Calculated properties

Sn-doped orthorhombic Pbcn HfO2 with 6.25% of cation sites doped, Hf30Sn2O64 SQS supercell, one configuration, matched to the polar phase's (111) plane at +2% biaxial strain, own lowest-energy orientation
functional: r2SCAN+rVV10
effective coordination number (ECN) of Sn: 5.9
mean bond distance of Sn to its bonded neighbours: 2.063 Å
effective coordination number (ECN) of Hf: 5.8
mean bond distance of Hf to its bonded neighbours: 2.085 Å
effective coordination number (ECN) of O: 2.9
mean bond distance of O to its bonded neighbours: 2.084 Å